AlAs<sub>3</sub>Ga<sub>3</sub>P (Amm2), uniaxially strained by -0.8% along [010] / GFN1-xTB (tight binding) / elastic strain energy 0.356 meV per atom / applied uniaxial stress (σ > 0 for tension) -0.687 GPa
BaO<sub>6</sub>Ru<sub>2</sub>Sr (P4/mmm), (001)-plane biaxial strain: -0.5% / DFT-PBEsol (remark: doubtful) / elastic strain energy 0.940 meV per atom